crystal	system	method	remark	quadrupole coupling C_Q of ¹⁷O [MHz]
amorphous-phase InGaZnO₄	O atom (bonded to 1 In and 2 Ga; 3.32 Å from the defect) at an O vacancy (charge +2; the missing O was bonded to 2 In and 1 Zn; nearest metals In at 1.9 Å, In at 2.3 Å, Zn at 2.4 Å, Ga at 3.4 Å and Ga at 3.5 Å)	LAK on r2SCAN geometries	such values missed their lab check; a learned potential made the glass; includes a lasting rearrangement of the glass	4.94